Calculated properties

Compound	Case	Functional	Remark	Fragmentation energy at 0 K [eV]
gas-phase dissociation IrH(chd)⁻ → IrH⁻ + chd	chd: 1,3-cyclohexadiene	ωB97M-V//ωB97X-D3(BJ)	not checked against measurements	2.34
neutral loss of Br from rearranged gaseous SiClBrI2⁺ yielding the fragment ion SiClI2⁺	-	ωB97M-V//ωB97X-D3(BJ)	not checked against measurements	1.64
reaction GaO2⁺(g) → GaO(g) + O⁺(g)	-	ωB97M-V//ωB97X-D3(BJ)	not checked against measurements; a ground state's spin is unsure	6.45
the gas-phase dissociation GeCl4⁻ → GeCl3⁻ + Cl	-	ωB97M-V//ωB97X-D3(BJ)	not checked against measurements	1.82